Computed values

Compound  Symmetry  System  Method  Result
NiPt₇  Fm3̄m, No. 225  -3% axial strain in the [111] direction  PBEsol+DMFT  largest lasting moment of a d shell in the paramagnet 0.753 μB; largest instantaneous moment of a d shell 1.059 μB; mass enhancement of the quasiparticles 1.279
Co₃Fe₄Ni  I4/mmm, No. 139  -  PBEsol+DMFT  largest lasting moment of a d shell in the paramagnet 2.304 μB; largest instantaneous moment of a d shell 2.609 μB
CrMn₈  I4/mmm, No. 139  -  PBEsol+DMFT  largest lasting moment of a d shell in the paramagnet 1.074 μB; largest instantaneous moment of a d shell 2.227 μB; mass enhancement of the quasiparticles 2.090
Mo3S2Se4  P3m1  -  PBEsol+DMFT  largest lasting moment of a d shell in the paramagnet 0.034 μB; largest instantaneous moment of a d shell 1.751 μB